Computed values

r2SCAN meta-GGA gives SrSc<sub>3</sub>As<sub>3</sub> [P6<sub>3</sub>/mmc] (remark: the magnetic order is undecided) a magnetic moment of 0.00 μB per atom.

r2SCAN meta-GGA gives SrSc<sub>2</sub>TiS<sub>6</sub> [P-3m1] a theoretical density of 3.04 g/cm³, a formation energy ΔE<sub>cp</sub> relative to the most competing phases of 165 meV per atom and an E<sub>coh</sub> of 5.13 eV per atom.

r2SCAN meta-GGA gives LuFe<sub>4</sub>As<sub>2</sub> [P4<sub>2</sub>/mnm] a mean atomic volume of 14.8 Å3/atom.

r2SCAN with spin-orbit coupling gives FrMoO<sub>3</sub>F [P4bm] a relative weight of the Rashba component in the r2SCAN conduction-band-edge spin texture of 0.00 % and a valence-band-edge valley splitting calculated with r²SCAN of 0.000 meV.